MoPt2 in Immm by HSE06 hybrid DFT (remark: not checked against measurements; the lattice has imaginary phonons at 295 K in one or more functionals) → (ρ₀λ)_a, constant mean free path 5.15 ×10⁻¹⁶ Ω m², (ρ₀λ)_b, constant mean free path 10.7 ×10⁻¹⁶ Ω m², c-axis ρ₀λ figure of merit in the constant-mean-free-path approximation 16.5 ×10⁻¹⁶ Ω m², direction-averaged ρ₀λ product (constant mean free path approximation) 8.62 ×10⁻¹⁶ Ω m²
hcp Pb in P63/mmc by r2SCAN meta-GGA (remark: not checked against measurements; the phonons aren't converged; the lattice has imaginary phonons at 295 K in one or more functionals) → (ρ₀λ)_a, constant mean free path 9.02 ×10⁻¹⁶ Ω m², c-axis ρ₀λ figure of merit in the constant-mean-free-path approximation 7.82 ×10⁻¹⁶ Ω m², direction-averaged ρ₀λ product (constant mean free path approximation) 8.58 ×10⁻¹⁶ Ω m²
AgSbTe2 in R-3m, r2SCAN structure by r2SCAN with spin–orbit coupling (remark: without dispersion, so weakly bound layers or chains may lie too far apart; the lattice has imaginary phonons at 295 K in one or more functionals) → (ρ₀λ)_a, constant mean free path 46.6 ×10⁻¹⁶ Ω m², c-axis ρ₀λ figure of merit in the constant-mean-free-path approximation 47.8 ×10⁻¹⁶ Ω m², ρ0λ from the directionally averaged conductivity in the constant-mean-free-path approximation 47.0 ×10⁻¹⁶ Ω m²
C15 LuRh2 in Fd-3m, r2SCAN structure by r2SCAN with spin–orbit coupling → ρ₀λ product (constant mean free path approximation) 15.7 ×10⁻¹⁶ Ω m²
211 MAX phase AlCTa2 by RPBE (remark: not checked against measurements) → (ρ₀λ)_a, constant mean free path 10.2 ×10⁻¹⁶ Ω m², c-axis ρ₀λ figure of merit in the constant-mean-free-path approximation 43.0 ×10⁻¹⁶ Ω m², direction-averaged ρ₀λ product (constant mean free path approximation) 13.7 ×10⁻¹⁶ Ω m²
beta-AsPd2, at the r2SCAN equilibrium geometry by r2SCAN meta-GGA → (ρ₀λ)_a, constant mean free path 14.0 ×10⁻¹⁶ Ω m², c-axis ρ₀λ figure of merit in the constant-mean-free-path approximation 15.9 ×10⁻¹⁶ Ω m², ρ0λ from the directionally averaged conductivity in the constant-mean-free-path approximation 14.6 ×10⁻¹⁶ Ω m²
Ge2PbSr2 in Cmmm, structure optimized with r2SCAN, axes chosen so that b > c > a by DFT (PBEsol) → (ρ₀λ)_a, constant mean free path 20.0 ×10⁻¹⁶ Ω m², (ρ₀λ)_b, constant mean free path 26.3 ×10⁻¹⁶ Ω m², c-axis ρ₀λ figure of merit in the constant-mean-free-path approximation 20.0 ×10⁻¹⁶ Ω m², ρ0λ from the directionally averaged conductivity in the constant-mean-free-path approximation 21.7 ×10⁻¹⁶ Ω m²
AuPb3 in I-42m, at the r2SCAN equilibrium geometry by r2SCAN meta-GGA → (ρ₀λ)_a, constant mean free path 25.5 ×10⁻¹⁶ Ω m², c-axis ρ₀λ figure of merit in the constant-mean-free-path approximation 14.9 ×10⁻¹⁶ Ω m², ρ0λ from the directionally averaged conductivity in the constant-mean-free-path approximation 20.6 ×10⁻¹⁶ Ω m²
AlBW MAB phase, r²SCAN meta-GGA geometry, axes labelled b, a, c from longest to shortest by r2SCAN meta-GGA → (ρ₀λ)_a, constant mean free path 14.1 ×10⁻¹⁶ Ω m², (ρ₀λ)_b, constant mean free path 53.1 ×10⁻¹⁶ Ω m², c-axis ρ₀λ figure of merit in the constant-mean-free-path approximation 24.2 ×10⁻¹⁶ Ω m², ρ0λ from the directionally averaged conductivity in the constant-mean-free-path approximation 22.9 ×10⁻¹⁶ Ω m²
GePt3 in I4/mcm, at the r2SCAN equilibrium geometry by HSE06 hybrid DFT (remark: the lattice has imaginary phonons at 295 K in one or more functionals) → (ρ₀λ)_a, constant mean free path 73.3 ×10⁻¹⁶ Ω m², c-axis ρ₀λ figure of merit in the constant-mean-free-path approximation 76.5 ×10⁻¹⁶ Ω m², ρ0λ from the directionally averaged conductivity in the constant-mean-free-path approximation 74.4 ×10⁻¹⁶ Ω m²
GaLaMg in P-62m, at the r2SCAN equilibrium geometry by LAK → (ρ₀λ)_a, constant mean free path 207 ×10⁻¹⁶ Ω m², c-axis ρ₀λ figure of merit in the constant-mean-free-path approximation 89.0 ×10⁻¹⁶ Ω m², ρ0λ from the directionally averaged conductivity in the constant-mean-free-path approximation 143 ×10⁻¹⁶ Ω m²
PbPt in P6_3/mmc, at the r2SCAN equilibrium geometry by LAK → (ρ₀λ)_a, constant mean free path 8.84 ×10⁻¹⁶ Ω m², c-axis ρ₀λ figure of merit in the constant-mean-free-path approximation 15.3 ×10⁻¹⁶ Ω m², ρ0λ from the directionally averaged conductivity in the constant-mean-free-path approximation 10.3 ×10⁻¹⁶ Ω m²
cubic Laves phase Al2Y by r2SCAN with spin–orbit coupling (remark: not checked against measurements) → ρ₀λ product (constant mean free path approximation) 17.5 ×10⁻¹⁶ Ω m²
CaNNi in P4_2/mmc by r2SCAN meta-GGA (remark: not checked against measurements) → (ρ₀λ)_a, constant mean free path 9.44 ×10⁻¹⁶ Ω m², c-axis ρ₀λ figure of merit in the constant-mean-free-path approximation 342 ×10⁻¹⁶ Ω m², direction-averaged ρ₀λ product (constant mean free path approximation) 14.0 ×10⁻¹⁶ Ω m²
BaMgGe in P4/nmm, r2SCAN structure by r2SCAN meta-GGA (remark: its Fermi surface is small, so slight doping could change this greatly) → (ρ₀λ)_a, constant mean free path 135 ×10⁻¹⁶ Ω m², c-axis ρ₀λ figure of merit in the constant-mean-free-path approximation 306 ×10⁻¹⁶ Ω m², ρ0λ from the directionally averaged conductivity in the constant-mean-free-path approximation 166 ×10⁻¹⁶ Ω m²
Ba3Cd2Sb4 in C2/m, structure optimized with r2SCAN, axes chosen so that a > c > b by r2SCAN meta-GGA (remark: without dispersion, so weakly bound layers or chains may lie too far apart; its Fermi surface is small, so slight doping could change this greatly) → ρ0λ from the directionally averaged conductivity in the constant-mean-free-path approximation 172 ×10⁻¹⁶ Ω m²
Ti3AlC2 in P63/mmc by LAK (remark: not checked against measurements) → (ρ₀λ)_a, constant mean free path 15.0 ×10⁻¹⁶ Ω m², c-axis ρ₀λ figure of merit in the constant-mean-free-path approximation 67.2 ×10⁻¹⁶ Ω m², direction-averaged ρ₀λ product (constant mean free path approximation) 20.2 ×10⁻¹⁶ Ω m²
δ-Ni2Si, after r2SCAN structural relaxation, unit cell with b < a < c by LAK → (ρ₀λ)_a, constant mean free path 10.8 ×10⁻¹⁶ Ω m², (ρ₀λ)_b, constant mean free path 11.8 ×10⁻¹⁶ Ω m², c-axis ρ₀λ figure of merit in the constant-mean-free-path approximation 12.5 ×10⁻¹⁶ Ω m², ρ0λ from the directionally averaged conductivity in the constant-mean-free-path approximation 11.7 ×10⁻¹⁶ Ω m²
Hg2Cd in I4/mmm, r2SCAN structure by r2SCAN with spin–orbit coupling (remark: the lattice has imaginary phonons at 295 K in one or more functionals) → (ρ₀λ)_a, constant mean free path 13.3 ×10⁻¹⁶ Ω m², c-axis ρ₀λ figure of merit in the constant-mean-free-path approximation 10.4 ×10⁻¹⁶ Ω m², ρ0λ from the directionally averaged conductivity in the constant-mean-free-path approximation 12.1 ×10⁻¹⁶ Ω m²
AsPdSe in P2_13, at the r2SCAN equilibrium geometry by r2SCAN with spin–orbit coupling → ρ₀λ product (constant mean free path approximation) 17.7 ×10⁻¹⁶ Ω m²
Hf2In5 in P4/mbm, r2SCAN structure by LAK → (ρ₀λ)_a, constant mean free path 45.8 ×10⁻¹⁶ Ω m², c-axis ρ₀λ figure of merit in the constant-mean-free-path approximation 10.6 ×10⁻¹⁶ Ω m², ρ0λ from the directionally averaged conductivity in the constant-mean-free-path approximation 21.7 ×10⁻¹⁶ Ω m²
rocksalt SeY in Fm-3m, at the r2SCAN equilibrium geometry by r2SCAN meta-GGA (remark: the lattice has imaginary phonons at 295 K in one or more functionals) → ρ₀λ product (constant mean free path approximation) 10.7 ×10⁻¹⁶ Ω m²
ScNi in Pm-3m, r2SCAN structure by LAK → ρ₀λ product (constant mean free path approximation) 7.14 ×10⁻¹⁶ Ω m²
vasilite (Pd16S7), at the r2SCAN equilibrium geometry by DFT (PBEsol) → ρ₀λ product (constant mean free path approximation) 26.3 ×10⁻¹⁶ Ω m²
CaPdPb in Pnma, r2SCAN structure, axes b < a < c by r2SCAN with spin–orbit coupling → (ρ₀λ)_a, constant mean free path 27.2 ×10⁻¹⁶ Ω m², (ρ₀λ)_b, constant mean free path 18.9 ×10⁻¹⁶ Ω m², c-axis ρ₀λ figure of merit in the constant-mean-free-path approximation 21.9 ×10⁻¹⁶ Ω m², ρ0λ from the directionally averaged conductivity in the constant-mean-free-path approximation 22.1 ×10⁻¹⁶ Ω m²
LaNiSn2 in Cmcm, r2SCAN structure, axes a < c < b by r2SCAN with spin–orbit coupling → (ρ₀λ)_a, constant mean free path 16.7 ×10⁻¹⁶ Ω m², (ρ₀λ)_b, constant mean free path 24.6 ×10⁻¹⁶ Ω m², c-axis ρ₀λ figure of merit in the constant-mean-free-path approximation 15.7 ×10⁻¹⁶ Ω m², ρ0λ from the directionally averaged conductivity in the constant-mean-free-path approximation 18.3 ×10⁻¹⁶ Ω m²
InLa2Rh2 in P4/mbm, at the r2SCAN equilibrium geometry by LAK → (ρ₀λ)_a, constant mean free path 31.2 ×10⁻¹⁶ Ω m², c-axis ρ₀λ figure of merit in the constant-mean-free-path approximation 15.4 ×10⁻¹⁶ Ω m², ρ0λ from the directionally averaged conductivity in the constant-mean-free-path approximation 23.3 ×10⁻¹⁶ Ω m²
B20 RhSi in P213 by r2SCAN with spin–orbit coupling (remark: not checked against measurements) → ρ₀λ product (constant mean free path approximation) 78.1 ×10⁻¹⁶ Ω m²
NaBi in P4/mmm, r2SCAN structure by r2SCAN with spin–orbit coupling (remark: without dispersion, so weakly bound layers or chains may lie too far apart; the lattice has imaginary phonons at 295 K in one or more functionals) → (ρ₀λ)_a, constant mean free path 12.9 ×10⁻¹⁶ Ω m², c-axis ρ₀λ figure of merit in the constant-mean-free-path approximation 49.6 ×10⁻¹⁶ Ω m², ρ0λ from the directionally averaged conductivity in the constant-mean-free-path approximation 17.2 ×10⁻¹⁶ Ω m²
LaNi4Si in Cmmm, r²SCAN meta-GGA geometry, axes labelled b, a, c from longest to shortest by r2SCAN with spin–orbit coupling → (ρ₀λ)_a, constant mean free path 17.5 ×10⁻¹⁶ Ω m², (ρ₀λ)_b, constant mean free path 10.1 ×10⁻¹⁶ Ω m², c-axis ρ₀λ figure of merit in the constant-mean-free-path approximation 12.1 ×10⁻¹⁶ Ω m², ρ0λ from the directionally averaged conductivity in the constant-mean-free-path approximation 12.6 ×10⁻¹⁶ Ω m²
Heusler Pd2HfAl in Fm-3m by LAK (remark: not checked against measurements; the lattice has imaginary phonons at 295 K in one or more functionals) → ρ₀λ product (constant mean free path approximation) 11.9 ×10⁻¹⁶ Ω m²
YGa6 in P4/nbm, r2SCAN structure by r2SCAN meta-GGA → (ρ₀λ)_a, constant mean free path 20.6 ×10⁻¹⁶ Ω m², c-axis ρ₀λ figure of merit in the constant-mean-free-path approximation 52.4 ×10⁻¹⁶ Ω m², ρ0λ from the directionally averaged conductivity in the constant-mean-free-path approximation 25.8 ×10⁻¹⁶ Ω m²